Simulation summary

Task: estimate the PBEsol result for substitutional zirconium on the tantalum site in tetragonal Ta-Pt-In compound Ta₂Pt₉In in P4/mmm (1-in-4 replacement).
Answer: near-Fermi-level density of states (DOS, window half-width ≈ 0.4 eV) 0.484 states/eV per atom

Q: What does HSE06 give for a neutral Tl vacancy in Lu5Tl3 in P63/mcm (32-atom cell)?
A: The near-Fermi-level density of states (DOS, window half-width ≈ 0.4 eV) is 0.634 states/eV per atom.

Q: What does vdW-DF-cx give for monoclinic MnFeCo₃PtNi₂ in P2/m?
A: The near-Fermi-level density of states (DOS, window half-width ≈ 0.4 eV) is 1.212 states/eV per atom, the spin polarization near EF is -23.85 % and the maximum local spin moment is 3.224 Bohr magnetons.

Task: estimate the r²SCAN result for neutral titanium on the palladium site in tetragonal Ti-Co-Pd-Ga compound TiCoPdGa in I4̄m2 (32-atom host supercell).
Answer: near-Fermi-level density of states (DOS, window half-width ≈ 0.4 eV) 0.532 states/eV per atom

Task: estimate the HSE06 result for monoclinic Fe₂Sc₄SiGe₃ in Cm.
Answer: near-Fermi-level density of states (DOS, window half-width ≈ 0.4 eV) 0.397 states/eV per atom, spin polarization near EF 24.52 % and maximum local spin moment 2.745 Bohr magnetons

Q: What does LDA give for neutral magnesium on the yttrium site in tetragonal MgYSc₂O (magnesium yttrium scandium oxide) in P4/mmm (30-atom host supercell)?
A: The near-Fermi-level density of states (DOS, window half-width ≈ 0.4 eV) is 0.774 states/eV per atom.

Task: estimate the r²SCAN result for substitutional silver on the iridium site in CuAu-type NbIr (1-in-16 replacement).
Answer: near-Fermi-level density of states (DOS, window half-width ≈ 0.4 eV) 0.734 states/eV per atom

Q: What does HSE12 give for La2Ni2Zn in C2/m?
A: The near-Fermi-level density of states (DOS, window half-width ≈ 0.4 eV) is 0.482 states/eV per atom.

Q: What does vdW-DF3-opt1 give for Mo substituting for V (site 1 of 3) in V5Al in C2/m (1 in 20)?
A: The near-Fermi-level density of states (DOS, window half-width ≈ 0.4 eV) is 1.112 states/eV per atom.

Q: What does LDA give for substitutional silver on the iridium site (next to 1 Au and 6 La) in rhombohedral La-Ir-Co-Au compound La₆Ir₂CoAu in R3 (1-in-6 replacement)?
A: The near-Fermi-level density of states (DOS, window half-width ≈ 0.4 eV) is 0.907 states/eV per atom.

Q: What does r2SCAN+D3(BJ)-ATM give for a neutral zirconium-site vacancy (next to 3 C) in trigonal Zr₃InCN in P3̄m1 (36-atom host supercell)?
A: The near-Fermi-level density of states (DOS, window half-width ≈ 0.4 eV) is 0.417 states/eV per atom.

Q: What does r²SCAN give for substitutional hafnium on the titanium site in orthorhombic TiTa₄NbC₆ (titanium tantalum niobium carbide) in Pmm2 (1-in-4 replacement)?
A: The near-Fermi-level density of states (DOS, window half-width ≈ 0.4 eV) is 0.305 states/eV per atom.